SrZnOTe (space group P21), Cd substituting for Zn, 1 in 8
functional: HSE06
lattice constant a: 4.274 Å
lattice constant b: 6.452 Å
lattice constant c: 7.338 Å
mean distance from the doped site to its 2 nearest neighbours: 2.196 Å
change in volume per atom: 1.388 %

monoclinic La3GaO (space group C2/m, No. 12), neutral V_O defect, 30-atom cell, from the pure elements
functional: PBEsol
formation energy: 5.86 eV

Sn2BiSbSe6 (space group R3)
functional: EV93
median energy of the optical transitions: 3.202 eV

tetragonal Pd5HgP (space group P4/mmm, No. 123), neutral V_Pd defect (12-fold site), 28-atom cell, from the pure elements
functional: HSE06
remark: doubtful: it includes the strain energy of another functional's geometry
formation energy: 1.23 eV

rock-salt HfN (space group Fm-3m, No. 225), Lu_Hf defect, 1 in 27
functional: r2SCAN+SOC
remark: doubtful: it includes the strain energy of another functional's geometry
substitution energy: -0.53 eV

monoclinic Rh3Co3Al2 (space group Pm, No. 6)
functional: r2SCAN
remark: doubtful: the cell isn't fully relaxed
calculated band gap: 0.00 eV

triclinic SrBiNO5 (space group P1, No. 1), As_Bi defect, 1 in 4
functional: r2SCAN
substitution energy: 0.44 eV

AlBAs2 (space group P-4m2), (100) surface, 9.1 Å film
functional: HSE06
calculated smallest direct gap: 1.079 eV

monoclinic Li3CeBiAs (space group C2/m, No. 12)
functional: r2SCAN
density of states within about 0.4 eV of the Fermi level: 1.199 states/eV per atom
spin polarisation near the Fermi level: 90.62 %
largest spin moment on one atom: 0.849 μB

Ti4Nb3Pt2, (10-10) surface slab, about 8 Å thick (on the ordered crystal's own axes)
functional: r2SCAN
work function: 3.87 eV

Ba3Sr5Bi8O20 (space group Pm)
functional: r2SCAN
mean electron effective mass: 0.58 m_e

monoclinic Sc3Au2Ga4 (space group C2/m, No. 12), (001) slab, 21.9 Å film
functional: HSE06
density of states within about 0.2 eV of the Fermi level: 0.319 states/eV per atom